Simulation summary

cadmium, (111) film, roughly 13 Å in thickness, outermost Cd sites occupied by Sb / PBEsol / mean nearest-neighbour distance: 3.083 Å / shortest interatomic distance between a substituted site and the remainder of the film: 3.271 Å
HfPtSe3Te (space group Pm), sheet, 1 layer / PBE+D3(BJ) / mean nearest-neighbour distance: 2.589 Å / thickness d from the bottommost to the topmost atom: 3.766 Å / lattice constant a: 3.740 Å / b: 12.32 Å
AgCuIn4 (space group I422), (1 0 0) surface, 10.2 Å thick / r2SCAN / mean nearest-neighbour distance: 2.732 Å / slab thickness between the outermost nuclei: 8.852 Å / minimum atomic pair distance r_min: 2.691 Å
antifluorite Mg2Ge (space group Fm-3m), (311) surface, 17.3 Å film / r2SCAN / mean nearest-neighbour distance: 2.650 Å / slab thickness between the outermost nuclei: 15.79 Å / minimum atomic pair distance r_min: 2.470 Å
rock-salt HfN (space group Fm-3m), (001) surface, 9.1 Å film / PBE / mean nearest-neighbour distance: 2.205 Å / slab thickness between the outermost nuclei: 6.917 Å / minimum atomic pair distance r_min: 2.140 Å
zirconium titanate (space group C2/m), (1 1 0) surface, 3.7 Å thick / r2SCAN / mean nearest-neighbour distance: 1.857 Å / slab thickness between the outermost nuclei: 3.156 Å / minimum atomic pair distance r_min: 1.775 Å
Ni3Sb2Sn2 (space group C2/m), (1 1 0) surface, 11.3 Å thick / LDA / mean nearest-neighbour distance: 2.490 Å / slab thickness between the outermost nuclei: 10.54 Å / minimum atomic pair distance r_min: 2.456 Å
zinc oxide (space group P42/mnm), (1 0 0) surface, 11.0 Å thick / r2SCAN / mean nearest-neighbour distance: 1.900 Å / slab thickness between the outermost nuclei: 8.818 Å / minimum atomic pair distance r_min: 1.844 Å
rock-salt CaO (space group Fm-3m), (110) surface, 3.4 Å film / PBE / mean nearest-neighbour distance: 2.160 Å / slab thickness between the outermost nuclei: 1.377 Å / minimum atomic pair distance r_min: 2.160 Å
AuCoPb4 (space group I422), (1 0 0) surface, 6.9 Å thick / LDA / mean nearest-neighbour distance: 2.651 Å / slab thickness between the outermost nuclei: 5.358 Å / minimum atomic pair distance r_min: 2.574 Å
CGeSi4 (space group Imm2), (100) surface, 3.6 Å film / PBEsol / mean nearest-neighbour distance: 2.063 Å / slab thickness between the outermost nuclei: 5.971 Å / minimum atomic pair distance r_min: 1.809 Å
rutile SnO2 (space group P42/mnm), (001) surface, 6.5 Å film / PBE / mean nearest-neighbour distance: 2.001 Å / slab thickness between the outermost nuclei: 5.152 Å / minimum atomic pair distance r_min: 1.982 Å
hafnium titanate (space group Pmma), (1 0 0) surface, 3.9 Å thick / r2SCAN / mean nearest-neighbour distance: 1.903 Å / slab thickness between the outermost nuclei: 2.406 Å / minimum atomic pair distance r_min: 1.783 Å
AuNiSn2 (space group P-3m1), (11-20) surface, 4.2 Å thick / PBE / mean nearest-neighbour distance: 2.588 Å / slab thickness between the outermost nuclei: 2.901 Å / minimum atomic pair distance r_min: 2.556 Å
AuZn (space group P63/mmc), (10-10) surface, 6.8 Å thick / PBEsol / mean nearest-neighbour distance: 2.540 Å / slab thickness between the outermost nuclei: 4.925 Å / minimum atomic pair distance r_min: 2.523 Å
CoNiSi4 (space group P4/mmm), (1 0 1) surface, 9.3 Å thick / PBE / mean nearest-neighbour distance: 2.308 Å / slab thickness between the outermost nuclei: 7.689 Å / minimum atomic pair distance r_min: 2.281 Å